Simulation summary

cyclo[CCCH2CHCHCCHCH]* + * → cyclo[CCCH2CHCCCHCH]* + H* on IrAl(110) (Al/Ir-terminated) | rev-vdW-DF2 (remark: not checked against measurements) | reaction energy with each species adsorbed separately: -0.27 eV